Al2InGa5As8 (Cm) by HSE03 (remark: doubtful: it includes the strain energy of another functional's geometry) -> energy of mixing from In3Ga5As8 and Al3Ga5As8 in the Cm structure 1.445 meV/atom